{"compound": "ZrTiGe2O8", "space_group": "P2", "system": "Al substituting for Ge (site 1 of 2), 1 in 4", "method": "r²SCAN", "cell parameter a [Å]": 4.633, "unit-cell parameter b [Å]": 5.357, "unit-cell parameter c [Å]": 4.925, "mean dopant-site bond length (CN = 6) [Å]": 1.919, "relative variation of the volume per atom [%]": 0.186}
{"compound": "cubic MgLaAgIn", "space_group": "F-43m, #216", "method": "HSE06", "average DOS within approximately ±0.4 eV of the Fermi level [states/eV per atom]": 0.348}
{"compound": "chalcopyrite-type ZnGeP2", "system": "point defect Ir_{Ge}, sublattice concentration 1/8", "method": "HSE06", "remark": "doubtful", "calculated max. energy gap near EF [eV]": 0.444, "M_tot per cell [μB]": 1, "largest atomic spin magnetic moment [μB]": 0.414, "measured": "undoped ZnGeP2 (chalcopyrite, I-42d): band gap 2.2 eV (0 K, direct)"}
{"compound": "cubic Ra2YMoO6(110) surface", "space_group": "Fm-3m, #225", "system": "slab thickness = 8.9 Å", "method": "PET-MAD-S 1.6 (machine-learned potential)", "E_surf [J m-2]": 1.3}
{"compound": "MnFeS2", "space_group": "P-4m2", "system": "sheet, 1 layer", "method": "r2SCAN+D3(BJ)", "net spin moment [μB/atom]": 1.9}
{"compound": "CuMnZrS4", "space_group": "Imma", "system": "neutral Zr vacancy, 28-atom cell", "method": "HSE06", "average DOS within approximately ±0.4 eV of the Fermi level [states/eV per atom]": 0.248, "DOS spin polarization near EF [%]": 92.07, "M_tot per cell [μB]": 12, "largest atomic spin magnetic moment [μB]": 3.886}
{"compound": "tetragonal Zr2PtSi2", "space_group": "P4/mbm, #127", "method": "HSE06", "remark": "doubtful: it includes the strain energy of another functional's geometry", "E_form [eV atom⁻¹]": -1.2}
{"compound": "Mg2BiPO6", "space_group": "Cmcm", "system": "S substituting for O (4-fold site), 1 in 24", "method": "WC", "calculated max. energy gap near EF [eV]": 2.820, "calculated E_LUMO − E_HOMO [eV]": 2.820}
{"compound": "Sb4STe5", "space_group": "Cm", "system": "sheet, 2 layers", "method": "PBEsol", "calculated lowest direct bandgap [eV]": 0.283}
{"compound": "orthorhombic MoPt2(001) surface", "space_group": "Immm, #71", "system": "slab thickness = 4.1 Å", "method": "PBEsol", "work function φ [eV]": 5.7}
{"compound": "HgZnSe2", "space_group": "I-42d", "system": "(110) surface, 6.3 Å film", "method": "LDA", "electron affinity (EA) [eV]": 4.6}
{"compound": "HfN", "space_group": "P63/mmc", "system": "(10-10) surface, 8.1 Å film", "method": "r²SCAN", "work function φ [eV]": 3.9, "measured": "HfN (Fm-3m): work function 3.7 eV"}